Calculated properties

The reaction Si-O + H2S → Si-SH + H-O of one molecule with one Si-O bond in organosilicate glass (SiCOH) with one methyl group to three Si (modelled as Si30C10O55H30) (at one 1.62 Å bond picked as typical, with the attacked Si bonded to 4 O, and the leaving O to 2 Si at an angle of 137° to the bond, at the transition state) was studied in r2SCAN+rVV10 (remark: the glass is a bond-switching model; the attacked bond doesn't fully break), where its Si–O distance (attacked atom to leaving atom) equals 1.88 Å, its d(Si–S) between the attacked atom and the S from the molecule equals 2.49 Å, its separation between the incoming molecule's S and the transferred H equals 1.78 Å and its interatomic distance between the departing O and the migrating H equals 1.08 Å.